When thermal ALD of Mo on Mo(321) from Mo(C6H6)2, then O2 (doses: 10 Pa for 2 s then 100 Pa for 10 s, with 5 s purges) is calculated with a mean-field microkinetic model on optB88-vdW//rev-vdW-DF2 (worse than guessing on published processes) (remark: this model missed its lab check; every site acts as a step edge in the model; the precursor already loosens a ligand as it lands; the model has no sink for the precursor's carbon, so any that stays limits growth; saturation is unsure, as dense layers rebuild the surface; no growth of Mo, with solid MoO2 favoured; that may be false, as this functional puts deposition too far uphill; the lack of growth may be false, as a ligand can't leave in the model), the net number of Mo atoms deposited per unit area per cycle at 200 °C is 0.00 atoms/nm² and the net number of Mo atoms deposited per unit area per cycle at 300 °C is 0.00 atoms/nm².